formula	symmetry	system	theory	remark	result
Mo₂Zr₂SiC₃	P6₃/mmc	-	r2SCAN with the coupling to phonons	-	electronic heat capacity coefficient γel (r2SCAN functional) 16.52 mJ/(mol K²)
Lu2In2Te3Se	R3m	-	Meep, on r2SCAN with the gap of HSE06	-	WGP ER (λ = 365 nm) 48.9 dB; optical transmission through the wire-grid polarizer (WGP) at 365 nm 56 %
GaAgSi₂P₄	I4̄	(110) surface plane	r²SCAN	may be polar	surface energy γ 0.88 J m⁻²
monocalcium aluminate	R3	-	r²SCAN	-	ion-clamped dielectric constant 2.15; minimum optical phonon frequency at q = 0 80 cm⁻¹; max. Gamma-point phonon frequency (incl. LO/TO splitting) 990 cm⁻¹
WMgSiO₆	P312	-	r²SCAN	-	ρ 6.57 g/cc; signed distance to the hull of all other phases (positive above) 193 meV per atom; cohesive energy Ec 6.07 eV per atom
vanadium disilicide	F222	spin-orbit: if heavy	r²SCAN	-	ωln 33.9 meV; clean-limit λL (r2SCAN, SOC-corrected where applicable) 104 nm; ξ_clean (r²SCAN, incl. spin-orbit coupling correction, if any) 1941 nm; λep⟨(ħω)²⟩ in r²SCAN, including any correction for spin–orbit coupling 454 meV²
zinc azide	C2	-	HSE	-	mean atomic volume 15.1 Å³ per atom
Ti₂ScO₄N	Cmcm	-	r²SCAN	-	mean atomic volume 11.9 Å³ per atom